When Co₅Pt₂Ni [R3m, no. 160] is calculated with EAM (force field), the C44 is 53.60 GPa, the isotropic Poisson ratio (VRH) is 0.360, the longitudinal acoustic velocity (polycrystalline average) is 4.521 km s⁻¹, the aggregate shear-wave velocity V_S is 2.114 km s⁻¹ and the Debye temperature from elastic wave velocities is 309.0 K.
We ran DFT (r2SCAN) on Ta₃V₃N₁₀ [Amm2, no. 38] (+1% biaxial strain in the (001) plane, other dimensions held) and found that its directionally averaged hole effective mass (harmonic mean) is 0.496 m_0, its energy relative to the unstrained structure is 3.070 meV/atom and its avg. in-plane stress (+ = tension) is 4.551 GPa.
When MnBeSe₂ [I4̄2d, no. 122] (on the lattice of MgBeSe2) is calculated with DFT-PBEsol, the largest on-site spin moment is 4.187 μB.
When SrMg2P2O8 [P-3] is calculated with DFT (r2SCAN), the average electron effective mass is 0.51 m_0.
We ran OFR2 on CaTiPb₂O₆ [F4̄3m, no. 216] and found that its E_onset (α = 10 μm⁻¹) is 3.216 eV, its spectral reflectance at 589 nm is 22.32 %, its index of refraction n for 589 nm light is 2.791, its extinction coefficient k at 589 nm is 0.000, its index of refraction n for 193 nm light is 2.000 and its extinction coefficient k at 193 nm is 1.579.
When C₁₀H₁₂N₄O₅Se [P1, no. 1] is calculated with DFT (LDA) (remark: doubtful), the directionally averaged hole effective mass (harmonic mean) is 4.021 m_0.
We ran DFT (r2SCAN) on Cu₂InAlS₂Se₂ [P1, no. 1] (at 4.5 GPa) and found that its average electron effective mass is 0.17 m_0.
When Fe₅GaSn₂ [P4/mmm, no. 123] is calculated with SevenNet-0 (machine-learned potential) (remark: without LO-TO splitting), the highest phonon wavenumber at q = 0 (without LO–TO splitting) is 266 cm-1.
When C₂N₄O₄S₃ [C2/c, no. 15] (-3% biaxial strain in the (001) plane) is calculated with r2SCAN+rVV10, the average electron effective mass is 2.46 m_0.
When Ru₄CuNi [P3m1, no. 156] is calculated with hybrid DFT (HSE06), the atomic volume is 12.8 Å^3/atom.
We ran BEEF-vdW on Ge5Si4C [Imm2] (+1% biaxial strain in the (001) plane, other dimensions held) and found that its near-Fermi-level density of states (DOS, window half-width ≈ 0.2 eV) is 0.073 states/eV per atom.
When MnGeO₂ [Cmc2₁, no. 36] (+2% biaxial strain in the (010) plane, other dimensions held) is calculated with PBEsol+DMFT, the maximum PM-phase persistent d-shell moment is 4.785 μB and the largest instantaneous d-shell magnetic moment is 4.808 μB.
When L10 TiIr is calculated with HSEsol, the theoretical E_gap is 0.00 eV. As measured, TiIr (phase not stated) has a band gap of 0 eV (a metal, no gap).
When Ti₃AuIn₂ [P4/mmm, no. 123] is calculated with rSCAN, the near-Fermi-level density of states (DOS, window half-width ≈ 0.2 eV) is 0.864 states/eV per atom.
We ran DFT (r2SCAN) on TaGe [Immm, no. 71] and found that its atomic volume is 17.4 Å^3/atom.
When a nanosheet of As₄S₃Te₃ (+3% biaxial strain in its plane) is calculated with WC (remark: doubtful), the electron affinity is 5.40 eV.
When CsTmS₂ [R3̄m, no. 166] (+1% biaxial strain in the (0001) plane) is calculated with r2SCANh, the largest on-site spin moment is 1.825 μB.
When MnNi₂InN [P4/mmm, no. 123] is calculated with BLYP (remark: doubtful: the run may have ended in a false, metastable or unconverged electronic or spin state), the near-Fermi-level density of states (DOS, window half-width ≈ 0.2 eV) is 0.592 states/eV per atom, the spin polarization P close to the Fermi level is 37.25 % and the largest on-site spin moment is 1.373 μB.
We ran DFT (r2SCAN) on In₄BNP₄ [R3m, no. 160] (-3.6% uniaxial strain along [0001]) and found that its atomic volume is 20.4 Å^3/atom.
When CdIn2SiO6 [R3] (+3% uniaxial strain along [0001]) is calculated with PET-OMAD-S (machine-learned potential), the atomic volume is 11.4 Å^3/atom.
When La₂Lu₂Ge₂O [I4/mmm, no. 139] is calculated with hybrid DFT (HSE06), the atomic volume is 23.5 Å^3/atom.
When Fr₂PdF₅ [P4/mmm, no. 123] is calculated with DFT (r2SCAN), the cell parameter a is 6.543 Å, the c-axis length is 4.327 Å, the ρ is 5.803 g/cm^3, the average nearest-neighbor distance ⟨d_NN⟩ is 2.296 Å, the shortest Pd nearest-neighbour distance is 1.967 Å and the maximum distance from Pd to its first-shell neighbors is 2.163 Å.
We ran revTPSS on cobalt sulfarsenide [Pmn2₁, no. 31] (started as P21) and found that its near-Fermi-level density of states (DOS, window half-width ≈ 0.2 eV) is 0.069 states/eV per atom.
When CrTa₂Se₄ [C2/m, no. 12] (on the lattice of HfTa2Se4) is calculated with DFT-PBEsol, the magnetization M is 0.53 Bohr magnetons per atom.